formula, system, method, result
the first transition state in the aqueous cleavage of the Al-O bond of AlCl2(H2O)-OAl(OH)2(H2O) (a cluster model of Al2O3) by HCl, "3 further explicit waters, etchant at 1 mol/L, its parts already together, a path on which the metal first binds the new group; at this point: Al-Cl forms and H transfer", B3LYP-D4/C-PCM, r(Al–O_leaving) 1.830 angstrom; magnitude of the unstable-mode frequency 515 cm^-1; Al···Cl distance for the bond being formed 2.446 angstrom; angle of the bond being formed to the leaving-group bond 85 deg
intermediate of the gas-phase ligand exchange Cu(P(CH3)3)(acac) + Al(CH3)3 → Cu(P(CH3)3)(CH3) + Al(acac)(CH3)2, "singlet, with both the old and the new bonds, off the path; acac: acetylacetonate", ωB97X-D3(BJ), Al-O bond distance (bond that forms during the reaction) 1.87 angstrom; aluminum-oxygen bond order from Mayer analysis for the bond that the reaction forms 0.57